At the r²SCAN+rVV10 level, chalcopyrite copper indium telluride shows a lattice thermal conductivity along the most conductive direction at 300 K (BTE, r2SCAN) of 8.18 W m⁻¹ K⁻¹. At the DFT (r2SCAN) level, ScGaO3 (space group Pnma) shows a lattice thermal conductivity along the most conductive direction at 300 K (BTE, r2SCAN) of 5.41 W m⁻¹ K⁻¹. At the DFT (r2SCAN) level, chalcopyrite BeSnAs2 (space group I-42d) shows a lattice thermal conductivity along the most conductive direction at 300 K (BTE, r2SCAN) of 26.69 W m⁻¹ K⁻¹ and a lattice thermal conductivity enhancement on isotopic purification at 300 K (r2SCAN) of 7.1 %. According to DFT (r2SCAN), magnesium metaborate (MgB2O4) (space group C2/c) has a lattice thermal conductivity along the most conductive direction at 300 K (BTE, r2SCAN) of 30.45 W m⁻¹ K⁻¹.